Simulation summary

monoclinic ZrSn₂S₂Se₄ (Cm) (under 2 GPa) was studied in HSE06+D3, where its longest distance from S to its first shell of neighbours equals 2.630 Å and its change in volume equals -7.467 %. PbCu2O3 (Pmmn) was studied in hybrid DFT (HSE06), where its density of states within about 0.4 eV of the Fermi level equals 0.198 states/eV per atom. trigonal CdMg₇S₆Se₂ (P3m1) was studied in DFT (PBEsol), where its calculated band gap equals 2.29 eV. PbHg3S2Se2 (Pmm2) (Aem2 order) was studied in DFT (LDA) (remark: doubtful: it includes the strain energy of another functional's geometry), where its formation energy equals -0.28 eV per atom. orthorhombic MgCd₃Se₃Te (Pmm2) (+0.5% (001) biaxial strain) was studied in DFT (PBEsol), where its volume equals 23.3 Å³ per atom. monoclinic C₂H₃AuClN (P2₁/m) (under 0.5 GPa) was studied in TPSS (remark: doubtful), where its mean electron effective mass equals 1.05 electron masses. Within DFT (r2SCAN), monoclinic silver antimony disulfide (C2/c) is found to have a mean electron effective mass of 0.60 electron masses. Within N12-SX, tetragonal Ga₂Al₄P₃Sb₃ (P4̄m2) is found to have a calculated band gap of 1.24 eV.